Computed values

titanium platinum telluride Ti₆PtTe₂ (P6̄2m, No. 189), neutral Pt-on-Te antisite, 27-atom cell; DFT (PBEsol); density of states within about 0.4 eV of the Fermi level: 0.977 states/eV per atom
TaMo6 (R-3); vdW-DF2; density of states within about 0.4 eV of the Fermi level: 0.585 states/eV per atom